Within our DFT code (r2SCAN), sodium-doped SnSe with a dopant concentration of 10^18.15 cm⁻³, annealed at 275 °C after growth at 700 °C, an anion share of 1 and a hydrogen partial pressure of 10^−2.5 bar is found to have a log₁₀ of the hole density in cm⁻³ of 20.40, an acceptor transition level relative to the VBM of 0.00104 eV, a common logarithm of the compensating charge per cubic centimetre of 15.57 and a solute supersaturation Δμ of -0.594 eV.
GaSb with Be impurities at 10^18.85 cm⁻³, grown at 450 °C under conditions corresponding to 0.5 on a scale from anion-poor (0) to anion-rich (1) was studied in our DFT code (r2SCAN), where its log₁₀ of the hole density in cm⁻³ equals 18.85 and its solute supersaturation Δμ equals -0.420 eV.
GaAs with Zn impurities at 10^19.55 cm⁻³, grown at 1000 °C under conditions corresponding to 0.6 on a scale from anion-poor (0) to anion-rich (1) was studied in HSE (33% exact exchange) defect energies in mass action, where its log₁₀ of the hole density in cm⁻³ equals 19.55, its log₁₀ of the solubility C_sol in cm⁻³ equals 20.30 and its solute supersaturation Δμ equals -0.405 eV.
Within our DFT code (r2SCAN), ZnTe with As impurities at 10^17 cm⁻³, grown at 1000 °C under conditions corresponding to 0.95 on a scale from anion-poor (0) to anion-rich (1) is found to have a log₁₀ of the hole density in cm⁻³ of 19.38, an acceptor transition level relative to the VBM of 0.0447 eV, a log₁₀ of the solubility C_sol in cm⁻³ of 19.20 and a solute supersaturation Δμ of -0.575 eV.
Within VASP (PBEsol with hybrid band edges), a 4H-SiC crystal grown in hydrogen (10^−1 bar, 2000 °C, anion share 1) with Al incorporated at 10^20.7 cm⁻³ (remark: hydrogen from H2 or its compound with the anion, whichever gives it the lower chemical potential) is found to have a log₁₀ of the hole density in cm⁻³ of 18.29, an acceptor transition level relative to the VBM of 0.354 eV and a solute supersaturation Δμ of 0.431 eV.
Within HSE (33% exact exchange) defect energies in mass action, GaAs with 43% AlAs, doped with 10^18.4 cm⁻³ Zn, grown at 900 °C with anion share 0.55 is found to have a log₁₀ of the hole density in cm⁻³ of 18.11 and a solute supersaturation Δμ of -0.659 eV.
Within our DFT code (r2SCAN), MoS2 with Nb impurities at 10^20.55 cm⁻³, grown at 1100 °C under conditions corresponding to 0.8 on a scale from anion-poor (0) to anion-rich (1) is found to have a log₁₀ of the hole density in cm⁻³ of 20.55, an acceptor transition level relative to the VBM of 0.0980 eV and a solute supersaturation Δμ of -0.246 eV.
10^20.65 cm⁻³ Ga-doped 4H-SiC from growth at 2200 °C and anion share 1 was studied in HSE06 defect energies in mass action, where its log₁₀ of the hole density in cm⁻³ equals 19.03 and its solute supersaturation Δμ equals 0.902 eV.
cubic BN, doped with 10^18.5 cm⁻³ Be, grown at 1500 °C with anion share 1 was studied in our DFT code (r2SCAN), where its log₁₀ of the hole density in cm⁻³ equals 17.82, its log₁₀ of the solubility C_sol in cm⁻³ equals 19.46 and its solute supersaturation Δμ equals -0.663 eV.
Within HSE (33% exact exchange) defect energies in mass action, sodium-doped SnO with a dopant concentration of 10^18.85 cm⁻³, annealed at 275 °C after growth at 450 °C, an anion share of 1 and a hydrogen partial pressure of 10^−2.5 bar (remark: hydrogen from H2 or its compound with the anion, whichever gives it the lower chemical potential) is found to have a log₁₀ of the hole density in cm⁻³ of 18.72, a common logarithm of the compensating charge per cubic centimetre of 12.84 and a solute supersaturation Δμ of -0.0457 eV.
CuI–40% CuBr solid solution with 10^18.5 cm⁻³ Li doping, grown at 200 °C (anion share 0.8) was studied in VASP (PBEsol with hybrid band edges), where its log₁₀ of the hole density in cm⁻³ equals 18.09 and its common logarithm of the compensating charge per cubic centimetre equals 17.32.
AlSb, doped with 10^18.5 cm⁻³ Si, grown at 525 °C with anion share 0.7 and 10^−2.5 bar of hydrogen was studied in our DFT code (r2SCAN), where its log₁₀ of the hole density in cm⁻³ equals 18.34, its common logarithm of the compensating charge per cubic centimetre equals 17.7, its log₁₀ of the solubility C_sol in cm⁻³ equals 17.84 and its solute supersaturation Δμ equals 0.179 eV.